Calculated properties

Q: What does B3LYP-D4/C-PCM give for the second transition state in the aqueous cleavage of the B-O bond of B(OH)F-OSi(OH)3 (a cluster model of borosilicate glass) by H2PO4⁻ (3 further explicit waters, etchant at 1 mol/L, associative path; at this point: B-O breaks and H transfer)?
A: The interatomic distance r(B-O) for the bond to the departing group is 2.110 Å and the magnitude of the unstable-mode frequency is 132 cm⁻¹.

Task: estimate the B3LYP-D4/C-PCM result for the second intermediate in the aqueous cleavage of the B-O bond of B(OH)2-OSi(OH)3 (a cluster model of borosilicate glass) by H3PO4 (4 further explicit waters, etchant at 1 mol/L, associative path; at this point: adduct).
Answer: interatomic distance r(B-O) for the bond to the departing group 1.606 Å

Q: What does B3LYP-D4/C-PCM give for the first intermediate in the aqueous cleavage of the B-O bond of B(OH)2-OSi(OH)3 (a cluster model of borosilicate glass) by water (6 further explicit waters, in pure water, associative path; at this point: adduct)?
A: The interatomic distance r(B-O) for the bond to the departing group is 1.445 Å.